Calculated properties

Formula & Space group & Method & Result \\
\hline
CaPd2Sb2 & P4/nmm & r2SCAN meta-GGA & plasma frequency 4.18 eV; Fermi velocity vF (rms) 6.28 ×10⁵ m/s; ρ0 × λ 18.6 ×10⁻¹⁶ Ω m²; plasma frequency along the direction where it is lowest 3.73 eV; maximum Drude plasma frequency 4.39 eV; ρλ along the most favorable axis 16.7 ×10⁻¹⁶ Ω m² \\
ScHfPd6 & No. 123 & r2SCAN meta-GGA & formation energy from the elements -0.90 eV per atom \\
Ca4Rh & No. 64 & r²SCAN+rVV10 & closest Ca–Rh contact distance 2.72 angstrom \\
SrPb2CrCl8 & No. 10 & r²SCAN+U+rVV10 & absolute local spin moment on Cr including SOC 3.48 Bohr magnetons \\